Computed values

1. ordered Li₂Mg₀.₅Hg₀.₅ (#164): r2SCAN meta-GGA volume 18.2 Å³/atom
2. ZnMo2O4 (Ima2), (011) surface: r2SCAN meta-GGA surface energy 1.97 J/m2
3. AsInTeZn (#31): derived from HSE06, and from the study of doping limits (r²SCAN+rVV10, against HSE06's band edges) span between the two doping limits 1.08 eV
4. Br₄₈Sb₁₅Tm (#8), (021) slab: r²SCAN+rVV10 surface energy 0.19 J/m2